Calculated properties

beta-NaN3, (10-10) slab, 5.3 Å film | DFT-PBEsol | surface formation energy 0.43 J/m²
SrAgCu2Sb2 (P-3m1, no. 164), (10-10) slab, 15.2 Å film | PET-MAD-S 1.6 (machine-learned potential) | surface formation energy 0.76 J/m²
ilmenite-type ZnSnO3 (R-3, no. 148), (11-20) slab, 8.0 Å film | DFT (LDA) (remark: doubtful: it includes the strain energy of another functional's geometry) | surface formation energy 1.42 J/m²
NbTi2C3 (P-3m1), (10-10) surface, 8.0 Å film | r2SCAN+SOC | surface formation energy 3.82 J/m²
Cu3Au-type Pt3Sn, (311) slab, 7.2 Å film | PET-MAD-S 1.6 (machine-learned potential) | surface formation energy 1.60 J/m²
CaNi4Sn6 (I-42m), (001) surface, 9.4 Å film | DFT-r2SCAN | surface formation energy 0.50 J/m²
VW5Mo6 (Immm, no. 71), (001) slab, 19.9 Å film | BLYP (remark: doubtful: it includes the strain energy of another functional's geometry) | surface formation energy 2.40 J/m²
RbVCl6 (C2/m, no. 12), (010) slab, 6.9 Å film | DFT-HSE06 (remark: doubtful: it includes the strain energy of another functional's geometry) | surface formation energy 0.01 J/m²
La2Se3 (R-3c, no. 167), (0001) slab, 6.5 Å film | PET-OMat-S (machine-learned potential) | surface formation energy 0.57 J/m²
Ni3AgAl4 (P4/mmm, no. 123), (110) slab, 8.1 Å film | SevenNet-l3i5 (machine-learned potential) | surface formation energy 1.35 J/m²
MoPt2 (Immm, no. 71), (110) slab, 9.0 Å film | PET-OMat-S (machine-learned potential) | surface formation energy 1.86 J/m²
CoPtNi3Al3 (P4mm), (110) surface, 10.0 Å film | DFT (LDA) (remark: doubtful: it includes the strain energy of another functional's geometry) | surface formation energy 2.32 J/m²
MgHf5N6 (C2/m, no. 12), (010) slab, 9.5 Å film | DFT-PBEsol | surface formation energy 3.41 J/m²
Pd5Au4Bi (P4/mmm), (110) surface, 9.5 Å film | DFT-r2SCAN | surface formation energy 0.95 J/m²
In5P2As2Sb (Cm), (010) surface, 8.6 Å film | DFT-PBEsol | surface formation energy 0.54 J/m²
Ag2Cu7 (I4/mmm), (101) surface, 10.9 Å film | DFT-HSE06 (remark: doubtful: it includes the strain energy of another functional's geometry) | surface formation energy 1.21 J/m²
ScPdGa (P-6m2, no. 187), (11-20) slab, 13.1 Å film | HSEsol (remark: doubtful: it includes the strain energy of another functional's geometry) | surface formation energy 1.77 J/m²
K2Ti2O5 (C2/m, no. 12), (010) slab, 5.7 Å film | r2SCAN+D3(BJ)-ATM (remark: doubtful: it includes the strain energy of another functional's geometry) | surface formation energy 0.78 J/m²
TiNb4Mo5 (P4/mmm, no. 123), (110) slab, 9.0 Å film | DFT-HSE06 (remark: doubtful: it includes the strain energy of another functional's geometry) | surface formation energy 2.68 J/m²
L21 TiPd2Al, (110) slab, 10.9 Å film | DFT-r2SCAN | surface formation energy 1.59 J/m²
InGaTe3 (C2, no. 5), (100) slab, 6.4 Å film | MS1 (remark: doubtful: it includes the strain energy of another functional's geometry) | surface formation energy 0.18 J/m²
HfCrSi (Pnma, no. 62), (100) slab, 13.3 Å film | BLYP (remark: doubtful: it includes the strain energy of another functional's geometry) | surface formation energy 2.18 J/m²
CoNi4 (R-3m, no. 166), (10-11) slab, 8.5 Å film | SevenNet-0 (machine-learned potential) | surface formation energy 2.08 J/m²
Rh2In2Sn (P4/mbm, no. 127), (100) slab, 10.6 Å film | HISS+SOC (remark: doubtful: it includes the strain energy of another functional's geometry) | surface formation energy 1.41 J/m²